DFT results

Calculations on the (100) facet of SrSnP (P4/nmm) (6.5 Å thick film) with r²SCAN (remark: doubtful: it includes the strain energy of another functional's geometry) yield a surface formation energy of 0.73 J m-2.
With r²SCAN, we obtain for the (010) facet of CsO (Immm) (6.4 Å thick film) a surface formation energy of 0.20 J m-2.
Calculations on the (100) facet of orthorhombic ZnGeN₂ (Pna2₁) (8.3 Å thick film) with PBE+D3(BJ) (remark: doubtful: it includes the strain energy of another functional's geometry) yield a surface formation energy of 1.87 J m-2.
With PBE+D2, we obtain for the (100) facet of InAl₆ (C2/m) (4.7 Å thick film) (remark: doubtful: it includes the strain energy of another functional's geometry) a surface formation energy of 1.09 J m-2.
With GGA-PBE, we obtain for the (010) facet of HfTiN (Cmmm) (11.3 Å thick film) a surface formation energy of 2.57 J m-2.
With DFT-LDA, we obtain for the (101̄0) facet of WN (P6₃mc) (10.0 Å thick film) a surface formation energy of 1.52 J m-2.
With GGA-PBEsol, we obtain for the (112̄0) facet of wurtzite BN (5.1 Å thick film) a surface formation energy of 2.47 J m-2.
Calculations on the (010) facet of MgSiSb₂ (Pna2₁) (13.5 Å thick film) with PBE+D3(BJ) yield a surface formation energy of 0.56 J m-2.
With PET-MAD-S 1.6 (machine-learned potential), we obtain for the (001) facet of In₂MoO₆ (P4₂/mnm) (14.4 Å thick film) a surface formation energy of 1.44 J m-2.
Calculations on the (11-20) surface of TlSbTe2 (R-3m) (11.2 Å film) with r²SCAN (remark: doubtful: it includes the strain energy of another functional's geometry) yield a surface formation energy of 0.35 J m-2.
With GGA-PBE, we obtain for the (010) facet of M-YTaO₄ (5.5 Å thick film) a surface formation energy of 1.27 J m-2.
With GGA-PBE, we obtain for the (110) facet of HfZrN₂ (P4/mmm) (4.6 Å thick film) a surface formation energy of 1.45 J m-2.
Calculations on the (100) facet of B-phase VO₂ (5.7 Å thick film) with r²SCAN (remark: doubtful: it includes the strain energy of another functional's geometry) yield a surface formation energy of 0.37 J m-2.
With GGA-PBEsol, we obtain for the (100) facet of beta-WP₂ (9.5 Å thick film) a surface formation energy of 2.65 J m-2.
With GGA-PBE, we obtain for the (010) facet of Si₂C (C222₁) (11.0 Å thick film) (remark: doubtful: the cells may differ in a second way, such as a distortion that only some of them made, so their differences needn't come from the stated change) a surface formation energy of 1.31 J m-2.
With GGA-PBEsol, we obtain for the (100) facet of beta-MnO₂ (11.1 Å thick film) (remark: not the ground state; doubtful: it includes the strain energy of another functional's geometry) a surface formation energy of 1.10 J m-2.
With GGA-PBEsol, we obtain for the (110) surface of rock-salt AgCl (Fm-3m) (3.8 Å film) a surface formation energy of 0.31 J m-2.
Calculations on the (112̄0) facet of CdZnTe₂ (R3m) (4.5 Å thick film) with PW91 (remark: doubtful: it includes the strain energy of another functional's geometry) yield a surface formation energy of 0.16 J m-2.
With CHGNet 0.3.0+D3(BJ) (machine-learned potential), we obtain for the (010) facet of HfZrO₄ (P2₁/m) (3.6 Å thick film) a surface formation energy of 1.04 J m-2.
Calculations on the (112̄0) facet of ScZnInO₄ (R3m) (3.4 Å thick film) with GGA-PBE yield a surface formation energy of 0.79 J m-2.
Calculations on the (11-20) surface of NiTeSe (P3m1) (3.7 Å film) with DFT-LDA yield a surface formation energy of 0.67 J m-2.
With GGA-PBEsol, we obtain for the (110) facet of Heusler TiRu₂Al (Fm3̄m) (4.3 Å thick film) a surface formation energy of 2.61 J m-2.
Calculations on the (110) facet of SnTiO₄ (I4₁md) (7.1 Å thick film) with rVV10 (remark: doubtful: it includes the strain energy of another functional's geometry) yield a surface formation energy of 1.19 J m-2.
Calculations on the (001) facet of B1 MgO (12.7 Å thick film) with PBE+D3(BJ) (remark: doubtful: it includes the strain energy of another functional's geometry) yield a surface formation energy of 1.38 J m-2. Experimentally, it has a surface energy of 1.2 J/m² ((001) face, extrapolated to 0 K, cleavage or contact angle).